Calculated properties

When the recoil ejection of Al from the surface of fluorinated α-Al2O3 (0001) with terminal and bridging F coverages of 5.1 and 5.1 nm⁻² (0 K, 1.37 nm² cell, one trajectory: Al kicked outward along the normal with 24.94 eV, 5 Al-O and 1 Al-F bonds to the surface, 3.24 Å below the topmost atom) is calculated with r2SCAN molecular dynamics, the max. Al restoring force is 6.79 eV/Å, the outward normal displacement of Al at peak force is 0.54 Å, the outgoing angle θ_out measured from the normal as the Al gets clear of the surface is 13 deg, the in-plane kinetic energy of Al on leaving the surface is 0.28 eV, the total kinetic energy of the slab atoms at the moment the Al comes clear is 2.99 eV and the largest displacement of any substrate atom when the aluminum atom breaks free of the surface is 0.68 Å.